Calculated properties

Within OFR2, Co5Al5Ga in Imm2, No. 44 (remark: doubtful: it includes the strain energy of another functional's geometry) is found to have an E_form of -0.51 eV atom⁻¹.

Within PET-OMat-S (machine-learned potential), Ta4TiTl3 in Cmmm, No. 65 is found to have an E_form of 0.40 eV atom⁻¹.

Ti2CoIr3 in Pmn2_1, No. 31 was studied in DFT (LDA) (remark: doubtful: it includes the strain energy of another functional's geometry), where its E_form equals -0.66 eV atom⁻¹.

Within optB86b-vdW, Ca2Zn3Al in Cm (remark: doubtful: it includes the strain energy of another functional's geometry) is found to have an E_form of -0.34 eV atom⁻¹.